| crystal | system | functional | remark | result |
|---|---|---|---|---|
| reaction Si3H8* → SiH3SiH2SiH2* + H* on Si-terminated MnP-type RhSi(011) (axes b < a < c) precovered with 4.4 PF3 per nm² | 1.58 nm² cell | RPBE//rev-vdW-DF2 | the saddle has no imaginary mode on a rigid slab | reverse activation barrier from the separately adsorbed products 0.32 eV |
| the reaction Si3H8* → SiH3SiH2SiH2* + H* on Si-terminated NiSi2(111) precovered with 1.7 PF3 per nm² | 1.15 nm² cell | rev-vdW-DF2 | this method missed its lab check on clean surfaces' barriers; an adsorbed state may be short-lived; only an estimate, as no saddle converged | reverse activation barrier from the separately adsorbed products 1.45 eV |
| N2O(ads) → NO(ads) + N(ads) on Rh(111) with 1.3 nm⁻² of preadsorbed hexafluoroacetylacetonate | 1.57 nm² cell, hfac: hexafluoroacetylacetonate | RPBE//rev-vdW-DF2 | - | reverse activation barrier from the separately adsorbed products 2.14 eV; energy of the transition state relative to the gas-phase reactant 0.79 eV |
| surface reaction SiH3Cl* → SiH2Cl* + H* on silicon-terminated NbSi2(10-12) precovered with 3.9 N(CH3)2/nm² | 1.53 nm² cell | optB88-vdW//rev-vdW-DF2 | the same calculation in rev-vdW-DF2 missed its lab check on clean surfaces' barriers; the layer rearranges into a higher form than its reference, and a lower one may exist | reverse activation barrier from the separately adsorbed products 0.87 eV |
| SiH3N(CH3)2* ⟶ N(CH3)2* + SiH3* on Ru/Si-terminated RuSi(110) with the CsCl structure and an Si areal density of 14.4 per nm² | 0.97 nm² cell | optB88-vdW//rev-vdW-DF2 | the same calculation in rev-vdW-DF2 missed its lab check on clean surfaces' barriers; the surface itself rearranges | reverse activation barrier from the separately adsorbed products 0.93 eV |
| the reaction HCOOH* → CHOH* + O* on Mo(321) precovered with 7.2 Cl per nm² | 1.11 nm² cell | RPBE//rev-vdW-DF2 | the layer rearranges into a higher form than its reference, and a lower one may exist | reverse activation barrier from the separately adsorbed products 1.45 eV; energy of the transition state less that on the clean surface, both relative to the gas 0.93 eV |
| reaction SiH4* + Br* → SiH3* + HBr* on Si-terminated Mo3Si(110) precovered with 7.4 Br per nm² | 1.35 nm² cell | r2SCAN+rVV10//rev-vdW-DF2 | the same calculation in rev-vdW-DF2 missed its lab check on clean surfaces' barriers; the layer rearranges into a higher form than its reference, and a lower one may exist; an adsorbed state may be short-lived; the barrier may be too high, as the path starts above the reactants' lowest state; only an estimate, as no saddle converged | reverse activation barrier from the separately adsorbed products 3.11 eV |
| SiH2I2* → SiHI2* + H* on a CoSi(100) slab (Co/Si-terminated) with a preadsorbed EtCp coverage of 1.9 nm⁻² | 1.56 nm² cell | rev-vdW-DF2 | this method missed its lab check on clean surfaces' barriers | reverse activation barrier from the separately adsorbed products 0.24 eV; energy of the transition state relative to the gas-phase reactant -2.14 eV |
| splitting of surface-bound HCl into surface-bound Cl and H on (112)-oriented, Si-terminated tetragonal WSi2 predosed with nitrogen to a surface density of 7.2 atoms/nm² | 1.24 nm² cell | rev-vdW-DF2 | this method missed its lab check on clean surfaces' barriers; the surface itself rearranges; the saddle has no imaginary mode on a rigid slab | reverse activation barrier from the separately adsorbed products 1.93 eV |